Computed values

intermetallic BaPd2Au(11-20) surface (space group #166), t_film = 6.9 Å by HSE06 -> calculated band gap 0.00 eV
PdSnSe2 (space group R-3m), (11-20) surface, 5.9 Å film by HSE06 -> calculated band gap 0.00 eV
intermetallic V4Al5(001) surface (space group #139), t_film = 5.3 Å by HSE06 -> calculated band gap 0.00 eV
InBP2 (space group #160) by r2SCAN (remark: doubtful: the gap is so narrow that the bands may be crossed or inverted) -> calculated band gap 0.05 eV
RbNaTlBi, (11-20) film, about 11 Å thick (on the ordered crystal's own axes), with Li for the outermost Na by r2SCAN -> calculated band gap 0.92 eV
intermetallic Fe4CoAl(101) surface (space group #123), t_film = 10.7 Å by HSE06 -> calculated band gap 0.00 eV
CuZnOS (space group P3m1), (11-20) surface, 10.0 Å film by PBEsol+DMFT -> calculated band gap 0.00 eV
HfAuN (space group Pmmn), (010) surface, 10.1 Å film by HSE06 -> calculated band gap 0.00 eV
neptunium antimonide NpSb2 (space group #64) by PBEsol -> calculated band gap 0.00 eV
intermetallic TiRhCu(110) surface (space group #107), t_film = 8.9 Å by HSE03 -> calculated band gap 0.00 eV
SnGeSSe3 (space group #11) by HSE12s -> calculated band gap 0.85 eV
intermetallic ScTi3In3(0001) surface (space group #176), t_film = 9.4 Å by r2SCAN+SOC -> calculated band gap 0.00 eV
calcium tin sulfide CaSn2S3 (space group #139) by HSEsol -> calculated band gap 0.52 eV
CrTiSiN (space group R3m) by r2SCAN+rVV10 -> calculated band gap 0.00 eV
AuTe2Cl (space group #8) by r2SCAN -> calculated band gap 0.00 eV
YScN2 (space group I41/amd), (001) surface, 13.9 Å film by MS2 -> calculated band gap 0.34 eV
Sr2AlO4 (space group I4/mmm) by HSE06 -> calculated band gap 0.00 eV
intermetallic MnNi2Zn(100) surface (space group #139), t_film = 3.7 Å by PBEsol+DMFT -> calculated band gap 0.00 eV
LuSbI6 (space group #5), 2D sheet, 1L by LDA -> calculated band gap 2.68 eV
intermetallic TaNb11(001) surface (space group #71), t_film = 4.9 Å by HSE06 -> calculated band gap 0.00 eV
MoSi2-type Au2Al (space group I4/mmm), (100) surface, 11.7 Å film by HISS -> calculated band gap 0.00 eV; vs experiment: bulk Au2Al (phase not stated): band gap 0 eV (metallic, no gap)
ordered Sn0.75Ge0.25Se (space group #36) by PBE0 -> calculated band gap 1.97 eV
NbAsO5(100) surface (space group #85), t_film = 13.2 Å by HSE12+SOC -> calculated band gap 4.65 eV
intermetallic MgScZn3(001) surface (space group #63), t_film = 4.3 Å by r2SCAN+rVV10 -> calculated band gap 0.00 eV
ZnTe (space group P4/nmm) by rVV10 (remark: doubtful: the gap is so narrow that the bands may be crossed or inverted) -> calculated band gap 0.12 eV; vs experiment: ZnTe (F-43m): band gap 2.26 eV (298 K)
indium bismuth oxide In2BiO5 (space group #15) by r2SCAN (remark: doubtful: the cells may differ in a second way, such as a distortion that only some of them made, so their differences needn't come from the stated change) -> calculated band gap 0.00 eV
zirconium ruthenium silicide ZrRuSi (space group #11) by HSE06 -> calculated band gap 0.00 eV; vs experiment: ZrRuSi (Fe2P type, P-62m): band gap 0 eV (a metal, no gap)
gold antimonide Au2Sb (space group #194), (0001) surface, t_film = 8.6 Å by r2SCAN+SOC -> calculated band gap 0.00 eV
Rb2TiBr4I2 (space group C2/m), (110) surface, 12.4 Å film by HSE06 -> calculated band gap 2.40 eV
hafnium copper germanide Hf2CuGe2 (space group #12), (100) surface, t_film = 8.9 Å by HSE06 -> calculated band gap 0.00 eV
barium manganese fluoride BaMnF6 (space group #166) by AM05 -> calculated band gap 2.10 eV
barium strontium sulfide Ba2SrS3, (100)-oriented slab, thickness ≈ 11 Å, indexed as {110} in the underlying cubic cell, Ca substituted for the outermost Ba by HSE06 -> calculated band gap 2.59 eV